First-principles data

Crystal, Symmetry, Functional, Result
ThNBr, P4/nmm, rev-vdW-DF2, atomic volume 21 Å3/atom
GaAg2BSe4, "I-4, #82", HSE06 with spin-orbit coupling, HSE06 direct–fundamental gap difference including SOC 0.01 eV; Eg(HSE06) − Eg(HSE06+SOC) 0.07 eV
Ag3I2Cl, "Imm2, #44", r2SCAN+rVV10, calculated EP at the smallest direct gap 2.85 eV
Zr5BSb3, P63/mcm, "a learned potential, Reuss's bound at 300 K, on a structure that the potential relaxed and DFT didn't", Reuss-averaged bulk modulus BR at 300 K (ML potential) 129 GPa